NbRuNiAl (1 1 0) (space group F-43m, cubic), 8.6-Å-thick slab | HSE | WF 4.40 eV
Y2GaSi2, slab cut parallel to the (100) plane, slab thickness of about 8 Å, indexed in the ordered cell, Y atoms nearest the surface replaced with Tb | GGA-PBEsol | mean nearest-neighbour distance 2.657 angstrom | thickness between the outermost atoms 6.204 angstrom | nearest-neighbour distance from a substitution site to the rest of the slab 2.894 angstrom
WAlO4 (space group C2/m), (110) surface, 14.5 Å film | MS0 | valence band maximum below the vacuum level 5.47 eV
scandium(III) selenide (space group R-3, rhombohedral), Hf replacing Sc (Hf(Sc)) (site 3 of 3), 1 out of 16 | GGA-PBEsol (remark: doubtful: the k-mesh, or the interpolation on it, may be too coarse) | net spin magnetization integrated over the cell 0.444 μ_B | largest atomic spin magnetic moment 0.052 μ_B
A15 Cr3Rh (space group Pm-3n, cubic), Ti replacing Cr (Ti(Cr)), 1 out of 24 | MACE-MPA-0 (machine-learned potential) | substitutional energy -0.98 eV
Ga5Al3Te3Se5 (space group P3m1), Fe substituting for Ga (site 4 of 5), 1 in 15 | DD-r²SCANH (remark: doubtful) | computed largest spacing between adjacent energy levels near the Fermi level 0.647 eV
Sr2Pd3ZnAl4 (space group P-4m2) | HSE | computed energy gap 0.00 eV
Mg8Bi (0 0 1) (space group I4/mmm, tetragonal), 8.9-Å-thick slab | optB86b-vdW | WF 3.90 eV